DFT results

amorphous InGaZnO4 of low density (5.24 g/cm³), Zn atom (bonded to 4 O; 3.57 Å from the defect) at an O vacancy holding one H (charge +1; as H on metal; the missing O was bonded to 2 Ga and 1 Zn; nearest metals Ga at 1.9 Å, Zn at 2.7 Å, Ga at 3.1 Å, Zn at 3.2 Å and Ga at 3.3 Å)
functional: HSE06 on r2SCAN geometries
remark: such values missed their lab check; a learned potential made the glass
⁶⁷Zn quadrupolar coupling constant C_Q: 23.7 MHz